## CmCdO2 (P4/mmm)
HSEsol results
remark: doubtful: the cell and its end members may not have kept one structure
enthalpy of mixing ΔH_mix from the Fm-3m end members CmO and CdO: -18.32 meV atom⁻¹